Simulation summary

Task: estimate the DD-PBE0 on HSE06 geometries result for the complex formed by Y at the Al position and an O monovacancy (Y_Al–V_O) in α-Al2O3 (q = -1, S = 1/2, approximately C1 symmetry).
Answer: N↑ − N↓ summed over all Al atoms 0.38 electrons, N↑ − N↓ summed over all O atoms 0.25 electrons and N↑ − N↓ summed over all Y atoms 0.36 electrons